DFT results

Formula  Space group  Functional  Result
type-a CuF3K  -  r2SCAN meta-GGA  K root mean square displacement (1D RMSD) at 0 K 0.061 angstrom; Cu root mean square displacement (1D RMSD) at 0 K 0.041 angstrom; F root mean square displacement (1D RMSD) at 0 K 0.069 angstrom
Rh2O3(III)-type In2O3  -  r2SCAN meta-GGA  In root mean square displacement (1D RMSD) at 0 K 0.032 angstrom; O root mean square displacement (1D RMSD) at 0 K 0.054 angstrom
O4ScW  Cmmm  r²SCAN+U  Sc root mean square displacement (1D RMSD) at 0 K 0.041 angstrom; W root mean square displacement (1D RMSD) at 0 K 0.027 angstrom; O root mean square displacement (1D RMSD) at 0 K 0.054 angstrom
o-B12C2Mg  -  r2SCAN meta-GGA  Mg root mean square displacement (1D RMSD) at 0 K 0.058 angstrom; B root mean square displacement (1D RMSD) at 0 K 0.048 angstrom; C root mean square displacement (1D RMSD) at 0 K 0.046 angstrom
Dy2HfS5  Pnma  r2SCAN meta-GGA  Dy root mean square displacement (1D RMSD) at 0 K 0.034 angstrom; Hf root mean square displacement (1D RMSD) at 0 K 0.031 angstrom; S root mean square displacement (1D RMSD) at 0 K 0.048 angstrom
Ca2MoO6Ti  P-1  r²SCAN+U  Ca root mean square displacement (1D RMSD) at 0 K 0.049 angstrom; Ti root mean square displacement (1D RMSD) at 0 K 0.039 angstrom; Mo root mean square displacement (1D RMSD) at 0 K 0.030 angstrom; O root mean square displacement (1D RMSD) at 0 K 0.056 angstrom
C2H10CdCl4N2  P21/c  r²SCAN+rVV10  N root mean square displacement (1D RMSD) at 0 K 0.076 angstrom; H root mean square displacement (1D RMSD) at 0 K 0.147 angstrom; Cd root mean square displacement (1D RMSD) at 0 K 0.045 angstrom; C root mean square displacement (1D RMSD) at 0 K 0.077 angstrom; Cl root mean square displacement (1D RMSD) at 0 K 0.067 angstrom
FeH6MgRb2  P-3m1  r2SCAN meta-GGA  Rb root mean square displacement (1D RMSD) at 0 K 0.055 angstrom; Mg root mean square displacement (1D RMSD) at 0 K 0.059 angstrom; Fe root mean square displacement (1D RMSD) at 0 K 0.047 angstrom; H root mean square displacement (1D RMSD) at 0 K 0.142 angstrom
CoSi3P3  P21  r2SCAN meta-GGA  Co root mean square displacement (1D RMSD) at 0 K 0.035 angstrom; Si root mean square displacement (1D RMSD) at 0 K 0.046 angstrom; P root mean square displacement (1D RMSD) at 0 K 0.044 angstrom
Ca2MgO6Sb  P21/c  r2SCAN meta-GGA  Ca root mean square displacement (1D RMSD) at 0 K 0.051 angstrom; Mg root mean square displacement (1D RMSD) at 0 K 0.051 angstrom; Sb root mean square displacement (1D RMSD) at 0 K 0.032 angstrom; O root mean square displacement (1D RMSD) at 0 K 0.060 angstrom
CaSnIrO6  P-31c  r2SCAN meta-GGA  Ca root mean square displacement (1D RMSD) at 0 K 0.049 angstrom; Sn root mean square displacement (1D RMSD) at 0 K 0.033 angstrom; Ir root mean square displacement (1D RMSD) at 0 K 0.028 angstrom; O root mean square displacement (1D RMSD) at 0 K 0.056 angstrom
S3SeSnZr  Pmn21  r²SCAN+rVV10  Zr root mean square displacement (1D RMSD) at 0 K 0.047 angstrom; Sn root mean square displacement (1D RMSD) at 0 K 0.044 angstrom; Se root mean square displacement (1D RMSD) at 0 K 0.044 angstrom; S root mean square displacement (1D RMSD) at 0 K 0.053 angstrom